Simulation summary

LDA on rescaled PBEsol geometries predicts that the (110) surface of cobalt disilicide (CoSi$_2$) (CaF2 type, unreconstructed, vicinal of (111), intact Si-Co-Si terrace layer, 2nd lowest-energy edge (PBEsol, midpoint μ), min. CN = 3 at Si, ΔN_Si = +1 per period vs. bulk + terraces) (remark: not checked against measurements) has a workfunction of 5.08 eV.